Within DFT (r2SCAN), 2H-YCuO2 (space group P63/mmc) is found to have a lowest optical phonon at the zone centre (negative if imaginary) of 38.45 cm⁻¹, a mean electronic relative permittivity of 4.637, a long-wavelength refractive index (mean over directions) of 2.153 and a birefringence (extraordinary less ordinary index) of -0.156.
Al2 C3 Cr6 Ga1 (space group C2/m, monoclinic) was studied in DFT-PBEsol, where its volume equals 10.9 Å³/atom.